Simulation summary

When Sc<sub>3</sub>MgHf<sub>2</sub> [P4/mmm] is calculated with DFT (r2SCAN), the B<sub>0</sub> is 64 GPa.
When GdRh<sub>3</sub>Si<sub>2</sub> [P6/mmm] is calculated with DFT (r2SCAN), the B<sub>0</sub> is 188 GPa.